formula, space group, case, functional, remark, result
S5SeV2Zr, #8, -, PBEsol+DMFT, -, largest long-lived d-shell local moment in the paramagnetic state 0.709 μ_B; max. instantaneous d moment 1.890 μ_B; effective mass enhancement 1.591
NbRh3Al2, P4/mmm, -, PBEsol+DMFT, -, largest long-lived d-shell local moment in the paramagnetic state 0.106 μ_B; max. instantaneous d moment 1.722 μ_B; effective mass enhancement 1.111
vanadium diboride, #166, -, PBEsol+DMFT, -, largest long-lived d-shell local moment in the paramagnetic state 0.062 μ_B; max. instantaneous d moment 1.766 μ_B; effective mass enhancement 1.178
CuV3, #65, under 10 GPa pressure, PBEsol+DMFT, -, largest long-lived d-shell local moment in the paramagnetic state 0.188 μ_B; max. instantaneous d moment 1.891 μ_B; effective mass enhancement 1.236
N4TiW2Zr, #38, using the TiNbW2N4 cell parameters, PBEsol+DMFT, -, largest long-lived d-shell local moment in the paramagnetic state 0.076 μ_B; max. instantaneous d moment 1.443 μ_B; effective mass enhancement 1.055
CaCo2GeSi, #107, -, PBEsol+DMFT, -, largest long-lived d-shell local moment in the paramagnetic state 0.092 μ_B; max. instantaneous d moment 1.368 μ_B; effective mass enhancement 1.244
tetragonal palladous oxide, -, uniaxial [001] strain of +2%, PBEsol+DMFT, -, largest long-lived d-shell local moment in the paramagnetic state 0.069 μ_B; max. instantaneous d moment 0.872 μ_B; effective mass enhancement 1.198
C4MoSi2W, #156, -, PBEsol+DMFT, -, largest long-lived d-shell local moment in the paramagnetic state 0.136 μ_B; max. instantaneous d moment 1.728 μ_B; effective mass enhancement 1.082
Ba2O6RuSr, #87, biaxially strained by -1.5% in the (001) plane, PBEsol+DMFT, not the ground state, largest long-lived d-shell local moment in the paramagnetic state 1.464 μ_B; max. instantaneous d moment 2.106 μ_B; effective mass enhancement 2.363
O4RhW, #65, -, PBEsol+DMFT, -, largest long-lived d-shell local moment in the paramagnetic state 0.033 μ_B; max. instantaneous d moment 1.072 μ_B; effective mass enhancement 1.025
Fe5Pt, #65, -, PBEsol+DMFT, -, largest long-lived d-shell local moment in the paramagnetic state 2.125 μ_B; max. instantaneous d moment 2.542 μ_B
B2Co3Fe, #42, -, PBEsol+DMFT, -, largest long-lived d-shell local moment in the paramagnetic state 1.466 μ_B; max. instantaneous d moment 2.160 μ_B; effective mass enhancement 2.244